DFT results

Compound  Symmetry  Theory  Result
HfTiWN₃  P3m1  PET-OMAD-S (machine-learned potential)  elastic constant C44 181.5 GPa; Hill-averaged Poisson ratio 0.350; longitudinal wave velocity of the polycrystalline aggregate 5.842 km/s; transverse wave speed c_T in a polycrystalline solid 2.809 km/s; Debye temperature from elastic wave velocities 433.1 K
Ba₂SrPBi  P4/mmm  MACE-MPA-0 (machine-learned potential)  elastic constant C44 10.14 GPa; Hill-averaged Poisson ratio 0.305; longitudinal wave velocity of the polycrystalline aggregate 3.104 km/s; transverse wave speed c_T in a polycrystalline solid 1.643 km/s; Debye temperature from elastic wave velocities 159.4 K
CoPdSi4  I41/amd  MACE-MPA-0 (machine-learned potential)  elastic constant C44 26.87 GPa
Ca₂MnVO₆  P4/mmm  SevenNet-0 (machine-learned potential)  elastic constant C44 65.67 GPa